First-principles data

Calculations on a (100)-oriented orthorhombic NiTiSi surface (Pnma) (12.3 Å thin film) with DFT-PBE yield a mean NN distance of 2.387 Å, a z$_{max}$ − z$_{min}$ of the slab's atomic positions of 11.97 Å and a shortest nearest-neighbor distance of 2.241 Å.
With DFT-PBE, we obtain for a (10-10)-oriented trigonal MoVAs$_{2}$ surface (P-3m1) (5.7 Å thin film) a mean NN distance of 2.542 Å, a z$_{max}$ − z$_{min}$ of the slab's atomic positions of 4.827 Å and a shortest nearest-neighbor distance of 2.530 Å.
With DFT-PBE, we obtain for a (110)-oriented slab of InP (about 13 Å thick, with antimony in place of the outermost phosphorus) a mean NN distance of 2.591 Å, a vertical height h between the lowest and highest atoms of 11.81 Å and a minimum distance d$_{min}$ from a substitution site to any atom in the rest of the slab of 2.769 Å.
Calculations on a (010)-oriented orthorhombic Al$_{3}$CuNiCo surface (Amm2) (4.1 Å thin film) with DFT (r2SCAN) yield a mean NN distance of 2.455 Å, a z$_{max}$ − z$_{min}$ of the slab's atomic positions of 2.308 Å and a shortest nearest-neighbor distance of 2.394 Å.
Calculations on a (11-20)-oriented rhombohedral SnCdSeTe surface (R3m) (6.4 Å thin film) with DFT-PBEsol yield a mean NN distance of 2.716 Å, a z$_{max}$ − z$_{min}$ of the slab's atomic positions of 5.324 Å and a shortest nearest-neighbor distance of 2.626 Å.
Calculations on a 2D form of orthorhombic SnTiZr$_{2}$N$_{4}$Cl$_{4}$ (Fmm2) (1-layer) with PBE+D3(BJ) yield a mean NN distance of 2.202 Å, a vertical height h between the lowest and highest atoms of 5.583 Å, a lattice parameter a of 6.979 Å and a cell parameter along the b axis of 8.089 Å.
With rev-vdW-DF2, we obtain for a 2D form of monoclinic ordered Sb$_{2}$Se$_{1.5}$Te$_{1.5}$ (C2/m) (1-layer) a mean NN distance of 2.905 Å, a vertical height h between the lowest and highest atoms of 7.306 Å, a lattice parameter a of 4.160 Å and a cell parameter along the b axis of 7.198 Å.
Calculations on a 2D form of trigonal ordered In$_{0.5}$Ga$_{0.5}$Se (P3m1) (4-layer) with PBE+D3(BJ) yield a mean NN distance of 2.571 Å, a vertical height h between the lowest and highest atoms of 29.53 Å and a mean spacing of neighbouring layers of 8.136 Å.
Calculations on a (110)-oriented tetragonal RhVHf$_{2}$ surface (P4/mmm) (6.8 Å thin film) with DFT-PBEsol yield a mean NN distance of 2.718 Å, a z$_{max}$ − z$_{min}$ of the slab's atomic positions of 4.535 Å and a shortest nearest-neighbor distance of 2.646 Å.
Calculations on a (001)-oriented monoclinic AlCo surface (C2/m) (7.8 Å thin film) with DFT-PBEsol yield a mean NN distance of 2.439 Å, a z$_{max}$ − z$_{min}$ of the slab's atomic positions of 6.302 Å and a shortest nearest-neighbor distance of 2.435 Å.
With DFT-PBEsol, we obtain for a (001)-oriented bct In surface (9.0 Å thin film) a mean NN distance of 3.300 Å and a z$_{max}$ − z$_{min}$ of the slab's atomic positions of 6.882 Å.
Calculations on the (11-20) surface of MgHg2STe2 (P3m1) (6.7 Å film) with DFT (r2SCAN) yield a mean NN distance of 2.603 Å, a z$_{max}$ − z$_{min}$ of the slab's atomic positions of 5.104 Å and a shortest nearest-neighbor distance of 2.370 Å.
Calculations on a (11-20)-oriented trigonal Al$_{3}$CuTi surface (P3m1) (4.2 Å thin film) with DFT-PBEsol yield a mean NN distance of 2.557 Å, a z$_{max}$ − z$_{min}$ of the slab's atomic positions of 2.425 Å and a shortest nearest-neighbor distance of 2.508 Å.
With DFT-PBE, we obtain for a (11-20)-oriented rhombohedral ordered InP$_{0.2}$As$_{0.4}$Sb$_{0.4}$ surface (R3m) (6.7 Å thin film) a mean NN distance of 2.699 Å, a z$_{max}$ − z$_{min}$ of the slab's atomic positions of 5.326 Å and a shortest nearest-neighbor distance of 2.545 Å.
Calculations on the (11-20) surface of CuInO2 (P3m1) (5.2 Å film) with DFT-PBE yield a mean NN distance of 1.991 Å, a z$_{max}$ − z$_{min}$ of the slab's atomic positions of 3.703 Å and a shortest nearest-neighbor distance of 1.894 Å.
With r2SCAN+D3(BJ), we obtain for a 2D form of rhombohedral CdPbTe$_{2}$ (R3m) (1-layer) a mean NN distance of 2.881 Å, a vertical height h between the lowest and highest atoms of 5.363 Å and a lattice parameter a of 4.544 Å.
With DFT-PBEsol, we obtain for a (10-10)-oriented rhombohedral FeCo surface (R-3m) (5.0 Å thin film) a mean NN distance of 2.405 Å, a z$_{max}$ − z$_{min}$ of the slab's atomic positions of 4.217 Å and a shortest nearest-neighbor distance of 2.374 Å.
With r2SCAN+D3(BJ), we obtain for a 2D form of monoclinic Mo$_{3}$Se$_{5}$Te (Cm) (2-layer) a mean NN distance of 2.546 Å, a vertical height h between the lowest and highest atoms of 10.22 Å and a mean spacing of neighbouring layers of 6.662 Å.
Calculations on the (11-20) surface of In2AlP3 (P3m1) (6.1 Å film) with DFT-PBEsol yield a mean NN distance of 2.433 Å, a z$_{max}$ − z$_{min}$ of the slab's atomic positions of 4.654 Å and a shortest nearest-neighbor distance of 2.321 Å.
Calculations on a (100)-oriented monoclinic InSc$_{5}$N$_{6}$ surface (C2/m) (14.3 Å thin film) with DFT-PBEsol yield a mean NN distance of 2.159 Å, a z$_{max}$ − z$_{min}$ of the slab's atomic positions of 12.77 Å and a shortest nearest-neighbor distance of 2.100 Å.
With DFT (r2SCAN), we obtain for a (110)-oriented orthorhombic SnSSe surface (Imma) (8.0 Å thin film) a mean NN distance of 2.561 Å, a z$_{max}$ − z$_{min}$ of the slab's atomic positions of 6.040 Å and a shortest nearest-neighbor distance of 2.477 Å.
Calculations on a 2D form of monoclinic PtSnS$_{2}$Se$_{2}$ (C2/m) (2-layer) with PBE+D3(BJ) yield a mean NN distance of 2.470 Å, a vertical height h between the lowest and highest atoms of 8.302 Å and a mean spacing of neighbouring layers of 5.413 Å.
With PBE+D3(BJ), we obtain for a sheet of monoclinic InSe (C2/m) (3 layers) a mean NN distance of 2.683 Å, a vertical height h between the lowest and highest atoms of 12.31 Å and a mean spacing of neighbouring layers of 4.519 Å.
With DFT-PBEsol, we obtain for a (0001)-oriented slab of Si$_{3}$N$_{4}$ (about 7 Å thick, with arsenic in place of the outermost nitrogen) a mean NN distance of 1.789 Å, a vertical height h between the lowest and highest atoms of 8.262 Å and a minimum distance d$_{min}$ from a substitution site to any atom in the rest of the slab of 2.813 Å.